First-principles data

the reaction Co(CH2CHCH2)(CO)3* → Co(CH2CHCH)(CO)3* + H* on Si-terminated CoSi2(111) precovered with 6.1 I per nm² (1.49 nm² cell) was studied in harmonic transition-state theory on rev-vdW-DF2 (remark: this method missed its lab check on clean surfaces' barriers; the barrier may be far too high, as the path may not begin at the reactant's lowest pose; the layer rearranges into a higher form than its reference, and a lower one may exist; the search may have missed a lower arrangement of the layer; may be too fast, as any rise to the separated fragments isn't counted), where its log10(k_f/s⁻¹) at 200 °C equals -1.9, its log10(k_f/s⁻¹) at 300 °C equals 0.6, its log10(k_f/s⁻¹) at 400 °C equals 2.4 and its log10(reaction probability per collision from the gas) at 300 °C, site blocking by the layer ignored equals -13.1. Within harmonic transition-state theory on RPBE//rev-vdW-DF2, the reaction Mo(PhMe)2* → Mo(cyclo[C(CH2)CHCHCHCHCH])(PhMe)* + H* on Mo(110) precovered with 1.1 PhMe per nm² (1.75 nm² cell) (remark: the barrier may be far too high, as the path may not begin at the reactant's lowest pose; may be too fast, as any rise to the separated fragments isn't counted; the reactant is unbound in this method, so this means little) is found to have a log10(k_f/s⁻¹) at 200 °C of 8.5, a log10(k_f/s⁻¹) at 300 °C of 9.3 and a log10(k_f/s⁻¹) at 400 °C of 9.9. the reaction Ir(C2H4)2(Cp)* → Ir(C2H4)2* + (Cp)* on Ir(211) precovered with 7.7 CO per nm² (A = 1.82 nm²) was studied in harmonic transition-state theory on r2SCAN+rVV10//rev-vdW-DF2 (remark: the same calculation in rev-vdW-DF2 missed its lab check on clean surfaces' barriers; the barrier may be too high, as the path starts above the reactants' lowest state; DFT didn't follow the whole path; may be too fast, as any rise to the separated fragments isn't counted), where its log10(k_f/s⁻¹) at 200 °C equals -11.2, its log10(k_f/s⁻¹) at 300 °C equals -7.1, its log10(k_f/s⁻¹) at 400 °C equals -4.2 and its log10(reaction probability per collision from the gas) at 300 °C, site blocking by the layer ignored equals -6.3. Within harmonic transition-state theory on rev-vdW-DF2, the reaction Al(C2H5)2(dmap)* → Al(C2H5)2* + dmap* on Al-terminated NiAl(100) (dmap: 1-dimethylamino-2-propoxide) (remark: this method missed its lab check on barriers) is found to have a log10(k_f/s⁻¹) at 200 °C of 9.3, a log10(k_f/s⁻¹) at 300 °C of 10.0, a log10(k_f/s⁻¹) at 400 °C of 10.5, a log10 of the backward rate constant in site⁻¹ s⁻¹ at 300 °C and unit coverages of 6.4 and a log10 of the reaction probability per incident gas molecule at 300 °C of 0.0. Within harmonic transition-state theory on rev-vdW-DF2, the reaction Ru(CH2CHCH2)2(cod)* → Ru(CH2CHCH2)(CH2CCH2)(cod)* + H* on Ru(0001) precovered with 7.5 NH per nm² (1.59 nm² cell, cod: 1,5-cyclooctadiene) (remark: this method missed its lab check on clean surfaces' barriers; the layer has a lower arrangement that the search missed; may be too fast, as any rise to the separated fragments isn't counted) is found to have a log10(k_f/s⁻¹) at 200 °C of 8.2, a log10(k_f/s⁻¹) at 300 °C of 9.0 and a log10(k_f/s⁻¹) at 400 °C of 9.6. the reaction Rh(EtCp)(cod)* + O* → Rh(cyclo[CCH2CH2CHCHCH2CH2CH])(EtCp)* + OH* on Rh(100) (cod: 1,5-cyclooctadiene) was studied in harmonic transition-state theory on r2SCAN+rVV10//rev-vdW-DF2 (remark: the same calculation in rev-vdW-DF2 missed its lab check on barriers; an adsorbed state has a lower form, perhaps behind a barrier), where its log₁₀(k_1/s⁻¹), forward step, per site with θ = 1 for each adsorbed reactant, T = 200 °C equals -0.4, its log₁₀(k_1/s⁻¹), forward step, per site with θ = 1 for each adsorbed reactant, T = 300 °C equals 1.8 and its log₁₀(k_1/s⁻¹), forward step, per site with θ = 1 for each adsorbed reactant, T = 400 °C equals 3.4. Within harmonic transition-state theory on optB88-vdW//rev-vdW-DF2, the reaction Ru(C6H6)(chd)* → Ru(cyclo[CCHCHCHCHCH])(chd)* + H* on Al-terminated RuAl(100) precovered with 22.3 Ru per nm² (1.61 nm² cell, chd: 1,3-cyclohexadiene) (remark: the same calculation in rev-vdW-DF2 missed its lab check on clean surfaces' barriers; the surface itself rearranges; an adsorbate's ring lies on the surface, and has nearly left its metal; it may split as it lands; the barrier may be far too high, as the path may not begin at the reactant's lowest pose; the program warned about an electronic state; the search may have missed a lower arrangement of the layer; a lower path, on which other bonds change too, may exist; the barrier may be too low, as DFT didn't follow the whole path; may be too fast, as any rise to the separated fragments isn't counted) is found to have a log10(k_f/s⁻¹) at 200 °C of -2.9, a log10(k_f/s⁻¹) at 300 °C of -0.2 and a log10(k_f/s⁻¹) at 400 °C of 1.8. Within harmonic transition-state theory on r2SCAN+rVV10//rev-vdW-DF2, the reaction NiCp(NO)* + H* → Ni(NO)* + CpH* on Al-terminated Ni2Al3(10-11) (remark: the same calculation in rev-vdW-DF2 missed its lab check on barriers; probably too high; only an estimate, as no saddle converged) is found to have a log₁₀(k_1/s⁻¹), forward step, per site with θ = 1 for each adsorbed reactant, T = 200 °C of -11.4, a log₁₀(k_1/s⁻¹), forward step, per site with θ = 1 for each adsorbed reactant, T = 300 °C of -7.0 and a log₁₀(k_1/s⁻¹), forward step, per site with θ = 1 for each adsorbed reactant, T = 400 °C of -3.8. Within harmonic transition-state theory on rev-vdW-DF2, the reaction Hf(NH3)CpCl3* → Hf(NH2)CpCl3* + H* on Hf/N-terminated HfN(100) (remark: this method missed its lab check on barriers; an adsorbate's ring lies on the surface, and has nearly left its metal; the barrier may be far too high, as the path may not begin at the reactant's lowest pose) is found to have a log10(k_f/s⁻¹) at 200 °C of -7.0, a log10(k_f/s⁻¹) at 300 °C of -3.7 and a log10(k_f/s⁻¹) at 400 °C of -1.3. the reaction SiH2F* → SiH2* + F* on Ni/Si-terminated NiSi(010) (axes b < a < c) was studied in harmonic transition-state theory on rev-vdW-DF2 (remark: this method missed its lab check on barriers; a bond is so stretched that an adsorbate may be little more than its pieces), where its log10(k_f/s⁻¹) at 200 °C equals 9.2, its log10(k_f/s⁻¹) at 300 °C equals 9.8 and its log10(k_f/s⁻¹) at 400 °C equals 10.2. the reaction SiH3Cl* → SiH2Cl* + H* on Si-terminated NiSi2(111) precovered with 7.8 CO per nm² (1.15 nm² cell) was studied in harmonic transition-state theory on RPBE//rev-vdW-DF2 (remark: the surface itself rearranges; the layer rearranges into a lower form than its reference; an adsorbed state may be short-lived; the layer has a lower arrangement that the search missed; counts from the reactant's rearranged layer; the layer is metastable; the reactant is unbound in this method, so this means little), where its log10(k_f/s⁻¹) at 200 °C equals -1.9, its log10(k_f/s⁻¹) at 300 °C equals 0.5 and its log10(k_f/s⁻¹) at 400 °C equals 2.2. Within harmonic transition-state theory on rev-vdW-DF2, the reaction Ti(CH3)Cl3* → TiCl3* + CH3* on Al-terminated γ-TiAl(110) precovered with 8.8 Cl per nm² (1.37 nm² cell) (remark: this method missed its lab check on clean surfaces' barriers; the surface itself rearranges; the layer rearranges into a lower form than its reference; an adsorbed state may be short-lived; the layer has a lower arrangement that the search missed; counts from the reactant's rearranged layer; the top may be too high, as its layer is in a higher form than the reactant's; the search may have missed a lower arrangement of the layer; may include a further rebuilding of the surface; the layer is metastable; no saddle, and the path may rise further; may be too fast, as any rise to the separated fragments isn't counted) is found to have a log10(k_f/s⁻¹) at 200 °C of -9.4, a log10(k_f/s⁻¹) at 300 °C of -6.1 and a log10(k_f/s⁻¹) at 400 °C of -3.8.